Simulation summary

DFT (PBE) predicts that a neutral niobium-on-vanadium antisite defect (Nb_V) (site 2 of 2) in V2WNbO8 (Cmm2) (24-atom cell, from the pure elements) (remark: doubtful: it includes the strain energy of another functional's geometry) has a formation energy E_f of 0.38 eV.